Calculated properties

Crystal	Case	Method	Remark	Arrhenius Ea of the reaction from the adsorbed state at 250 °C [eV]	Base-10 logarithm of the unimolecular rate constant from the adsorbed state in s⁻¹ at 250 °C	log10 of the reaction probability at 250 °C
a-HfO2 with a surface OH coverage of 6.7 per nm²	reaction O-H* + SiMe3Cl → O-SiMe3* + HCl (SiMe3Cl = chlorotrimethylsilane), 1.19 nm² cell, gas at 10 Pa	transition-state theory on optB88-vdW//r2SCAN+rVV10	r2SCAN+rVV10 missed its lab check on sticking probabilities; a lower path may exist; one patch of a glass that a learned potential made	0.97	2.7	-5.7